AgAl5 (P3m1), Ge substituting for Al (site 6 of 10), 1 in 40
functional: HISS
mean density of states in a window of roughly ±0.4 eV centred on EF: 0.312 states/eV per atom

Mo₅CuAl₂ (P4̄m2, #115)
functional: HISS
mean density of states in a window of roughly ±0.4 eV centred on EF: 0.395 states/eV per atom

Ba₂CaTaO₆ (C2/m, #12), Na substitutional on Ca (Na_Ca), 1-in-4 replacement
functional: DFT-HSE06
remark: doubtful: the cells may differ in a second way, such as a distortion that only some of them made, so their differences needn't come from the stated change
mean density of states in a window of roughly ±0.4 eV centred on EF: 0.520 states/eV per atom

Ge₇C₅ (Cm, #8)
functional: GFN1-xTB (tight binding)
mean density of states in a window of roughly ±0.4 eV centred on EF: 0.116 states/eV per atom

Ti3TaN (Pm-3m)
functional: DFT (LDA)
mean density of states in a window of roughly ±0.4 eV centred on EF: 0.688 states/eV per atom

Hf₄CuP (P4/mcc, #124)
functional: SOGGA
mean density of states in a window of roughly ±0.4 eV centred on EF: 0.831 states/eV per atom

Ta₅Te₄ (I4/m, #87)
functional: HSE12s
mean density of states in a window of roughly ±0.4 eV centred on EF: 0.433 states/eV per atom

A15 Mo₃Pt (Pm3̄n, #223), Ti substitutional on Mo (Ti_Mo), 1-in-24 replacement
functional: DFT-r2SCAN
mean density of states in a window of roughly ±0.4 eV centred on EF: 0.951 states/eV per atom

ordered PtS₀.₂₅Se₁.₂₅Te₀.₅ (Pm, #6), neutral vacancy on the Te sublattice (V_Te) (site 2 of 2), 24-site supercell
functional: rev-vdW-DF2
mean density of states in a window of roughly ±0.4 eV centred on EF: 0.360 states/eV per atom

La₂Au₄Al₃Si (P4̄m2, #115), neutral vacancy on the Au sublattice (V_Au) (site 1 of 3), 30-site supercell
functional: OFR2
mean density of states in a window of roughly ±0.4 eV centred on EF: 0.510 states/eV per atom

Hf2TiTe6, neutral Ti-on-Te antisite (next to 3 Hf) in a sheet, 27-atom cell
functional: DFT-HSE06
mean density of states in a window of roughly ±0.4 eV centred on EF: 0.404 states/eV per atom

W₂ReMoS₆Se₂, free-standing 2D crystal
functional: BLYP
mean density of states in a window of roughly ±0.4 eV centred on EF: 0.318 states/eV per atom

Co₁₃Pd (Cm, #8), neutral vacancy on the Co sublattice (V_Co) (site 1 of 13), 42-site supercell
functional: DFT-HSE06
remark: doubtful: the run may have ended in a false, metastable or unconverged electronic or spin state
mean density of states in a window of roughly ±0.4 eV centred on EF: 0.287 states/eV per atom
near-EF spin polarization: -35.93 %
M_tot per cell: 74.06 Bohr magnetons
maximum site-projected spin moment: 2.173 Bohr magnetons

Y₄ZnN₃ (P6₃/mmc, #194), neutral N interstitial (Nᵢ), 48-site supercell
functional: DFT-HSE06
mean density of states in a window of roughly ±0.4 eV centred on EF: 0.276 states/eV per atom

CaF2-type NiSi₂, Mg substitutional on Ni (Mg_Ni), 1-in-16 replacement
functional: r2SCAN+rVV10
remark: doubtful
mean density of states in a window of roughly ±0.4 eV centred on EF: 0.292 states/eV per atom

Zr₆FeAl₂ (P6̄2m, #189), neutral Fe-on-Al antisite (Fe_Al), 27-site supercell
functional: DFT-HSE06
mean density of states in a window of roughly ±0.4 eV centred on EF: 0.817 states/eV per atom

Ti₁₂ZnGa₃ (P4/mmm, #123), In substitutional on Ga (In_Ga) (site 2 of 2), 1-in-6 replacement
functional: r2SCAN+SOC
mean density of states in a window of roughly ±0.4 eV centred on EF: 1.089 states/eV per atom

Ti₆Ru₅Ir (Immm, #71)
functional: DFT-r2SCAN
mean density of states in a window of roughly ±0.4 eV centred on EF: 0.415 states/eV per atom

Ca₃MgPd₈ (P1, #1), neutral vacancy on the Ca sublattice (V_Ca) (next to 3 Ca, 1 Mg and 12 Pd), 36-site supercell
functional: DFT-r2SCAN
mean density of states in a window of roughly ±0.4 eV centred on EF: 0.484 states/eV per atom

Ni (R3̄m, #166), neutral monovacancy (V_Ni) (site 1 of 2), 27-site supercell
functional: HISS
remark: doubtful: the run may have ended in a false, metastable or unconverged electronic or spin state
mean density of states in a window of roughly ±0.4 eV centred on EF: 0.229 states/eV per atom
near-EF spin polarization: -11.36 %
M_tot per cell: 23.48 Bohr magnetons
maximum site-projected spin moment: 0.992 Bohr magnetons

Ca₃Cu₇ZnAg (R3̄m, #166)
functional: MS-PBEl
mean density of states in a window of roughly ±0.4 eV centred on EF: 0.434 states/eV per atom

AgCu₂Al₅ (Cm, #8), Ge substitutional on Al (Ge_Al) (next to 3 Ag, 5 Al and 5 Cu), 1-in-15 replacement
functional: DFT-r2SCAN
mean density of states in a window of roughly ±0.4 eV centred on EF: 0.275 states/eV per atom

MgMoFe₄ (F4̄3m, #216), Ti substitutional on Mo (Ti_Mo), 1-in-4 replacement
functional: DFT-PBEsol
remark: doubtful
mean density of states in a window of roughly ±0.4 eV centred on EF: 0.924 states/eV per atom
near-EF spin polarization: -4.77 %
M_tot per cell: 22.9 Bohr magnetons
maximum site-projected spin moment: 1.662 Bohr magnetons

ordered In₁.₅Ga₁.₅S₄ (Imm2, #44), neutral vacancy on the In sublattice (V_In) (6-fold site), 28-site supercell
functional: DFT (LDA)
mean density of states in a window of roughly ±0.4 eV centred on EF: 0.102 states/eV per atom

La₃Rh₂In₃ (P31m, #157), Hg substitutional on In (Hg_In), 1-in-9 replacement
functional: DFT-r2SCAN
mean density of states in a window of roughly ±0.4 eV centred on EF: 0.691 states/eV per atom

Ba2Au3Sn4As (P-4m2)
functional: TASK
mean density of states in a window of roughly ±0.4 eV centred on EF: 0.345 states/eV per atom

ordered CrFe₂Al₀.₂₅Ga₀.₇₅ (P4̄3m, #215)
functional: DFT-PBEsol
remark: doubtful
mean density of states in a window of roughly ±0.4 eV centred on EF: 0.861 states/eV per atom
near-EF spin polarization: -18.98 %
maximum site-projected spin moment: 2.282 Bohr magnetons
mixing energy relative to CrFe₂Al and CrFe₂Ga in the F4̄3m structure: 0.130 meV/atom

MgLaPd (P6̄2m, #189)
functional: DFT-r2SCAN
mean density of states in a window of roughly ±0.4 eV centred on EF: 0.715 states/eV per atom

LaRh2NiGa4 (R-3m), neutral La vacancy, 32-atom cell
functional: SG4
mean density of states in a window of roughly ±0.4 eV centred on EF: 0.479 states/eV per atom

Ti3AlCN (P-3m1)
functional: DFT-r2SCAN
mean density of states in a window of roughly ±0.4 eV centred on EF: 0.400 states/eV per atom

Hf₂NiAl₃ (P6₃/mmc, #194)
functional: AM05
mean density of states in a window of roughly ±0.4 eV centred on EF: 0.838 states/eV per atom

LaGe₅ (Immm, #71), neutral vacancy on the Ge sublattice (V_Ge) (10-fold site), 24-site supercell
functional: DFT-r2SCAN
mean density of states in a window of roughly ±0.4 eV centred on EF: 0.363 states/eV per atom